crystal & space group & case & functional & superconducting temperature with 0.05 holes per atom in r2SCAN [K] & superconducting temperature by anisotropic theory with 0.05 holes per atom in r2SCAN [K] & electron-phonon coupling λ with 0.05 holes per atom in r2SCAN & logarithmic mean energy of the phonons that couple with 0.05 holes per atom in r2SCAN [meV] \\
\hline
ordered MoTe1.5Se0.5 & Pm, monoclinic & carriers: holes, per-atom: 0.05 & r2SCAN & 3.4 & 4.3 & 0.69 & 10.2 \\